| Compound | System | Method | Remark | Bond dissociation energy at 0 K [eV] |
|---|---|---|---|---|
| the gas-phase dissociation AlMe3(NCMe) → AlMe3 + MeCN | NCMe: acetonitrile | ωB97M-V//ωB97X-D3(BJ) | not checked against measurements | 0.70 |
| the gas-phase dissociation Hacac → CH3C(OH)CHCO + CH3 | parent molecule: acetylacetone (enol) | ωB97M-V//ωB97X-D3(BJ) | not checked against measurements | 3.80 |
| gas-phase PO₂(OH) fragmentation yielding PO₂ and OH | - | PBE0-D3(BJ)//ωB97X-D3(BJ) | not checked against measurements | 4.42 |
| the gas-phase dissociation ZnMe(OPh) → ZnMe + OPh | - | B2GP-PLYP-D3(BJ)//ωB97X-D3(BJ) | not checked against measurements; spin-contaminated | 3.38 |
| the gas-phase dissociation TiCl2(OH) → TiCl(OH) + Cl | - | B2GP-PLYP-D3(BJ)//ωB97X-D3(BJ) | not checked against measurements | 4.67 |
| gas-phase dissociation iPr → CMe2 + H | parent molecule: isopropyl radical | ωB97M-V//ωB97X-D3(BJ) | not checked against measurements; a ground state's spin is unsure | 4.30 |
| the gas-phase dissociation FeI3 → FeI2 + I | - | B2GP-PLYP-D3(BJ)//ωB97X-D3(BJ) | not checked against measurements | 1.22 |
| gas-phase Hf(NH₂)₄ fragmentation yielding Hf(NH₂)₃ and NH₂ | - | ωB97M-V//ωB97X-D3(BJ) | not checked against measurements | 4.62 |
| reaction PH₂Br(g) → PH₂(g) + Br(g) | - | ωB97M-V//ωB97X-D3(BJ) | not checked against measurements | 2.71 |
| gas-phase ZnCl(NiPr₂) fragmentation yielding ZnCl and NiPr₂ | - | B2GP-PLYP-D3(BJ)//ωB97X-D3(BJ) | not checked against measurements | 3.07 |
| reaction SnH₂I(g) → SnHI(g) + H(g) | - | B2GP-PLYP-D3(BJ)//ωB97X-D3(BJ) | not checked against measurements | 1.49 |
| gas-phase GeF(NH₂) fragmentation yielding GeF and NH₂ | - | r2SCAN-D4//ωB97X-D3(BJ) | not checked against measurements | 3.77 |